Simulation summary

F₆Na₃Zn (C2/m, monoclinic) by DFT-HSE06 → calculated E_gap 0.00 eV
F₆ScY (Fm3̄m, cubic) by DFT-PBEsol → calculated minimum direct band gap 6.856 eV
MoNb₃W₂ (P2/m, monoclinic), under uniaxial strain of +2.25% in the [001] direction by DFT-PBEsol (remark: without LO-TO splitting) → highest Γ-point phonon frequency 246 cm-1
Al₄CoNi (P2/m, monoclinic) by DFT-r2SCAN → electronic density of states near the Fermi level (within about 0.4 eV) 0.263 states/eV per atom, Γ-point frequency of the computational cell's topmost phonon branch 466.8 cm-1
Cu₃Pt (Cmmm, orthorhombic) by optPBE-vdW (remark: without LO-TO splitting) → highest Γ-point phonon frequency 239 cm-1
Ba₄PSi (P4/mmm, tetragonal) by DFT-r2SCAN (remark: doubtful) → intrinsic resistivity at 300 K 98.5 micro-ohm cm
AgNa₂NbO₄ (I4̄2m, tetragonal) by GAM → elastic Debye temperature θD 283.1 K
CuNi₄Rh₃ (P4/mmm, tetragonal), keeping the Rh₃CuAl₄ lattice by DFT-PBEsol → net spin moment 0.19 μB/atom
CSnYZr (P3̄m1, trigonal), keeping the ScZrSnC lattice by DFT (LDA) → electronic density of states near the Fermi level (within about 0.2 eV) 0.348 states/eV per atom
AsSc₂Se (P6₃/mmc, hexagonal) by DFT (LDA) → electronic density of states near the Fermi level (within about 0.2 eV) 0.508 states/eV per atom
Hf4NbWAl6 (C2/m) by DFT-r2SCAN → volume 17.6 Å3/atom
bcc V, under uniaxial strain of +0.75% in the [111] direction by DFT-PBEsol → 300 K lattice-scattering resistivity in the basal plane 24.53 micro-ohm cm, e-ph resistivity at 300 K (I ∥ c) 24.40 micro-ohm cm, electron-phonon coupling constant λ 1.616, electron MFP at 300 K 1.578 nm; vs experiment: unstrained V (Im-3m): resistivity 20.2 μΩ cm (300 K), electron–phonon coupling constant 0.6 (empirical, from tunnelling, Tc and specific heat); unstrained V (bcc, Im-3m): resistivity 20 μΩ cm (298 K)